DFT results

When MnFe (#221) (at a pressure of 10 GPa) is calculated with PBE, the atomic volume is 11 Å^3/atom.

We ran PBE on Sr2BiNbO6 (P4/mmm) and found that its E_form is -2.3 eV per atom.